We ran rev-vdW-DF2 on 2-dimethylaminoethanol adsorbed on bare Cu(111) (associative (non-dissociative) adsorption at 1.14 nm⁻²) and found that its shortest adsorbate–surface N–Cu distance is 2.27 Å.